MgCdCu4Si2Se8 (Pm), -1% biaxial strain in the (001) plane; DFT-PBE; electron effective mass 0.12 m_e
CuAgCl2 (P-4m2, no. 115), under 4 GPa pressure; GW (G₀W₀@PBE); calculated band gap 1.16 eV
PbSi5C5Sn (P3m1, no. 156); rev-vdW-DF2; density of states within about 0.4 eV of the Fermi level 0.125 states/eV per atom
As4Se4BrClI2, sheet, +0.75% uniaxial strain along a shortest lattice vector; HSEsol (remark: doubtful: the k-points may have missed a band edge, or a crossing of bands); calculated band gap 1.86 eV
PtAu2CdZn4 (R-3m, no. 166); DFT-PBEsol; volume 15.4 Å³/atom
Zn3GeO4 (Cm, no. 8); DFT (LDA) (remark: doubtful: it includes the strain energy of another functional's geometry); formation energy -1.32 eV/atom
L12 NbRu3 (Pm-3m, no. 221); r²SCAN+rVV10; calculated band gap 0.00 eV [lab value: NbRu3 (phase not stated): band gap = 0 eV (a metal, no gap)]
ordered Al0.25Ga0.75P (R3m, no. 160); PBE+D3(BJ); hole mass (harmonic mean over directions) 0.234 m_e